DFT results

## MgO3Sn [R3c]
HSE06 results
net moment: 0.0 μB/atom

## Mg3(BO3)(OH)2F [Pm]
HSE06 results
computed least direct gap: 5.87 eV

## chalcopyrite CuInTe2
r2SCAN+rVV10 results
density: 6.04 g/cm³
energy above competing phases: -27 meV/atom
cohesive energy: 3.28 eV/atom
experimental value: density = 6.1 g/cm³ (chalcopyrite), cohesive energy = 2.78 eV per atom (heat of atomization)

## PdTa [P4/nmm]
r2SCAN results
density: 14.56 g/cm³
energy above competing phases: -10 meV/atom
cohesive energy: 6.40 eV/atom
states at Fermi level: 0.48 per eV per atom

## SnTiZn2 [P4/mmm]
r2SCAN results
net moment: 0.0 μB/atom

## BaSn3 [I4/mmm]
r2SCAN results
energy of formation: -0.5 eV/atom
experimental value: BaSn3 (P63/mmc): formation enthalpy = -189 kJ/mol (relative to gray tin)

## Ca2Li3N3Ni3 [P-62m]
r2SCAN+DMFT at 600 K, paramagnetic results
instantaneous local moment by DMFT: 0.971 μB
paramagnet's gap by DMFT: 0.0 eV

## beta-FeMoO4 [C2/m]
r2SCAN+U results
largest atomic moment: 3.46 μB
magnetisation: 0.00 T
lead of parallel spins over the best other order: -1.4 meV per magnetic atom